Computed values

| Compound | Case | Method | Remark | Result |
|---|---|---|---|---|
| In-Ga-Zn oxide (amorphous, 1:3:6 metal atomic ratio) | O atom (bonded to 1 In and 3 Zn; 3.27 Å from the defect) at an O vacancy with one H 4.0 Å away (charge -1; as H on metal; the missing O was bonded to 2 Ga and 2 Zn; the metals nearest to the vacant site are Ga at 1.3 Å, Zn at 1.8 Å, Zn at 2.0 Å, Zn at 3.1 Å and Ga at 3.6 Å) | r²SCAN | such values missed their lab check; a learned potential made the glass; metals trap two of the electrons, and in HSE06 such forms are almost never as stable as charge +1; includes a lasting rearrangement of the glass | ¹⁷O QCC (C_Q) -2.00 MHz; quadrupolar asymmetry parameter η$_{Q}$ 0.80 |
| amorphous Ga-Zn oxide (Ga:Zn = 2:1) | O atom (bonded to 2 Ga and 1 Zn; 3.57 Å from the defect) at interstitial H (charge +1; as a hydroxyl; nearest metals Zn at 2.4 Å, Zn at 2.5 Å, Ga at 2.6 Å, Zn at 2.7 Å and Ga at 3.0 Å) | r²SCAN | such values missed their lab check; a learned potential made the glass; includes a lasting rearrangement of the glass; the sign means little, as η is near 1 | ¹⁷O QCC (C_Q) -5.22 MHz; quadrupolar asymmetry parameter η$_{Q}$ 0.92 |
| a-InGaZnO$_{4}$ at a low density of 5.53 g/cm³ | O atom (neighbours Ga at 1.91 Å (which has 4 O), Zn at 1.98 Å (4 O), Zn at 2.12 Å (4 O), Zn at 2.13 Å (5 O); 2.46 Å from the defect) at an O vacancy (charge +2; the missing O was bonded to 1 In, 1 Ga and 2 Zn; nearest metals Zn at 1.5 Å, Ga at 2.3 Å, In at 2.4 Å, Ga at 3.2 Å and Zn at 3.3 Å) | LAK on r2SCAN geometries | such values missed their lab check; a learned potential made the glass | ¹⁷O QCC (C_Q) -2.18 MHz; quadrupolar asymmetry parameter η$_{Q}$ 0.39 |
| amorphous In-Ga oxide (In:Ga = 1:2) | O atom (bonded to 2 In and 1 Ga at 1.85 to 2.12 Å), defect-free, quenched sample 4 | HSE06 on r2SCAN geometries | such values missed their lab check; a learned potential made the glass | ¹⁷O QCC (C_Q) 5.48 MHz |
| amorphous In-Ga-Zn oxide (In:Ga:Zn = 2:1:1) | O atom (bonded to 2 In, 1 Ga and 1 Zn; 3.88 Å from the defect) at interstitial H (charge -1; as H on metal; nearest metals In at 1.8 Å, Ga at 1.9 Å, Ga at 2.7 Å, Ga at 3.2 Å and In at 3.2 Å) | LAK on r2SCAN geometries | such values missed their lab check; a learned potential made the glass; the structure isn't a minimum in HSE06; usually not the lowest form at this charge; includes a lasting rearrangement of the glass | ¹⁷O QCC (C_Q) 2.26 MHz |
| amorphous In-Ga oxide (In:Ga = 1:5) | O atom (bonded to 3 Ga; to 1 In and 2 Ga without the defect; 2.49 Å from the defect) at an O vacancy with two H 3.9 and 4.1 Å away (charge 0; as two H on metals; the missing O was bonded to 3 Ga; the metals nearest to the vacant site are Ga at 2.1 Å, Ga at 2.1 Å, Ga at 2.8 Å, Ga at 2.9 Å and Ga at 2.9 Å) | r²SCAN | such values missed their lab check; a learned potential made the glass; includes a lasting rearrangement of the glass | ¹⁷O QCC (C_Q) 6.32 MHz; quadrupolar asymmetry parameter η$_{Q}$ 0.35 |
| amorphous In-Ga-Zn oxide (In:Ga:Zn = 2:1:3) | O atom (bonded to 1 In and 3 Zn; 3.83 Å from the defect) at interstitial H (charge -1; as a hydroxyl; nearest metals Zn at 2.1 Å, Zn at 2.3 Å, Zn at 2.4 Å, In at 2.5 Å and In at 2.7 Å) | r²SCAN | such values missed their lab check; a learned potential made the glass; the structure isn't a minimum in HSE06; metals trap two of the electrons, and in HSE06 such forms are almost never as stable as charge +1; includes a lasting rearrangement of the glass; the sign means little, as η is near 1 | ¹⁷O QCC (C_Q) -1.57 MHz; quadrupolar asymmetry parameter η$_{Q}$ 0.97 |
| non-crystalline Ga-Zn oxide of metal composition Ga:Zn = 1:1 | O atom (bonded to 2 Ga and 1 Zn; 3.24 Å from the defect) at an O vacancy (charge +2; the missing O was bonded to 2 Ga and 2 Zn; nearest metals Ga at 1.9 Å, Zn at 2.2 Å, Zn at 2.3 Å, Ga at 3.3 Å and Zn at 3.6 Å) | r²SCAN | such values missed their lab check; a learned potential made the glass; includes a lasting rearrangement of the glass | ¹⁷O QCC (C_Q) 5.42 MHz; quadrupolar asymmetry parameter η$_{Q}$ 0.59 |
| non-crystalline Ga-Zn oxide of metal composition Ga:Zn = 5:1 | O atom (bonded to 2 Ga and 2 Zn; 3.36 Å from the defect) at interstitial H (charge -1; as a hydroxyl; nearest metals Ga at 2.3 Å, Zn at 2.4 Å, Ga at 2.6 Å, Ga at 3.1 Å and Zn at 3.2 Å) | r²SCAN | such values missed their lab check; a learned potential made the glass; metals trap two of the electrons | ¹⁷O QCC (C_Q) 2.60 MHz; quadrupolar asymmetry parameter η$_{Q}$ 0.83 |
| In-Ga-Zn oxide (amorphous, 2:3:1 metal atomic ratio) | O atom (bonded to 3 Ga; to 1 In and 2 Ga without the defect; 2.69 Å from the defect) at an O vacancy with one H 6.0 Å away (charge -1; as H on metal; the missing O was bonded to 1 In and 2 Ga; the metals nearest to the vacant site are In at 2.0 Å, Zn at 2.3 Å, Ga at 2.5 Å, Ga at 3.0 Å and In at 3.1 Å) | HSE06 on r2SCAN geometries | such values missed their lab check; a learned potential made the glass; it may ionize in a larger cell; metals trap two of the electrons, and in HSE06 such forms are almost never as stable as charge +1 | ¹⁷O QCC (C_Q) 4.67 MHz |
| non-crystalline In-Zn oxide of metal composition In:Zn = 1:2 | O atom (bonded to 4 Zn at 1.88 to 2.12 Å), defect-free quenched configuration #3 | HSE06 on r2SCAN geometries | such values missed their lab check; a learned potential made the glass | ¹⁷O QCC (C_Q) 2.25 MHz |
| non-crystalline Ga-Zn oxide of metal composition Ga:Zn = 1:2 | O atom (bonded to 1 Ga and 3 Zn; 3.89 Å from the defect) at interstitial H (charge +1; as a hydroxyl; nearest metals Zn at 2.5 Å, Zn at 2.5 Å, Zn at 2.5 Å, Zn at 2.8 Å and Zn at 2.8 Å) | r²SCAN | such values missed their lab check; a learned potential made the glass | ¹⁷O QCC (C_Q) 3.14 MHz; quadrupolar asymmetry parameter η$_{Q}$ 0.25 |
| non-crystalline In-Zn oxide of metal composition In:Zn = 1:3 | O atom (bonded to 1 In and 2 Zn; 3.20 Å from the defect) at an O vacancy (charge 0; the missing O was bonded to 1 In and 3 Zn; nearest metals Zn at 1.8 Å, Zn at 1.9 Å, In at 2.2 Å, Zn at 2.8 Å and Zn at 3.4 Å) | HSE06 on r2SCAN geometries | such values missed their lab check; a learned potential made the glass | ¹⁷O QCC (C_Q) 4.62 MHz |
| amorphous In2O3 | O atom (bonded to 4 In; 3.55 Å from the defect) at an O vacancy holding two H (charge +2; as one H on metal and a hydroxyl; the missing O was bonded to 4 In; nearest metals In at 2.0 Å, In at 2.3 Å, In at 2.4 Å, In at 2.9 Å and In at 4.0 Å) | HSE06 on r2SCAN geometries | such values missed their lab check; a learned potential made the glass | ¹⁷O QCC (C_Q) -2.81 MHz |
| In-Ga-Zn oxide (amorphous, 4:1:1 metal atomic ratio) | O atom (bonded to 3 In and 1 Zn; 2.59 Å from the defect) at interstitial H (charge -1; as H on metal; nearest metals In at 1.9 Å, In at 2.0 Å, In at 2.7 Å, In at 2.9 Å and In at 3.5 Å) | LAK on r2SCAN geometries | such values missed their lab check; a learned potential made the glass; usually not the lowest form at this charge | ¹⁷O QCC (C_Q) -1.61 MHz |
| In-Ga-Zn oxide (amorphous, 10:1:1 metal atomic ratio) | O atom (bonded to 4 In; 2.78 Å from the defect) at two interstitial H from a split H2 (charge 0; as one H on metal and a hydroxyl; the metals nearest to either H are In at 1.9 Å, In at 2.0 Å, In at 2.5 Å, In at 2.6 Å and In at 2.7 Å) | LAK on r2SCAN geometries | such values missed their lab check; a learned potential made the glass | ¹⁷O QCC (C_Q) 1.91 MHz |